Simulation summary

Crystal & Symmetry & Theory & Remark & Energy relative to the ordered Immm structure [meV/atom] \\
\hline
CdSr2O3 & C2/c & PBEsol+D3(BJ) & doubtful: it includes the strain energy of another functional's geometry & 2.154 \\